Simulation summary

## vacancy-ordered double perovskite cesium chloroplatinate
DFT (PBE) results
incompressibility: 17 GPa